aqueous conversion of [Ru(C2HO4)(H2O)5]²⁺ (octahedral, doublet, ligand bound by 1 carboxyl O, protonated at carboxyl O) to [Ru(C2HO4)(H2O)4]²⁺ (octahedral, doublet, ligand bound by 2 carboxyl O, protonated at carboxyl O), balanced by liquid water; ligand, in any protonation state: oxalate by ωB97M-V/SMD//B3LYP-D4 with 12 explicit outer waters and a learned potential's vibrations (remark: not checked against measurements; unsure by about 10 kJ/mol; a structure keeps a stray imaginary mode) → standard Gibbs energy difference (products − reactants) at 25 °C 24.0 kJ mol⁻¹
clean RuAl(110), F atom (bonded to Al and Ru of the surface; one of 2 alike) of reacted NF3 (split into N (on Al and Ru) and 3 × F (on Al and Ru)), surface coverage 1.00 nm⁻² by RPBE ΔSCF on r2SCAN+rVV10 geometries (remark: not checked against measurements; other products may be lower) → F 1s XPS chemical shift referenced to F bonded to N in the free NF₃ molecule after addition of the adsorbate-free surface's work function -6.00 eV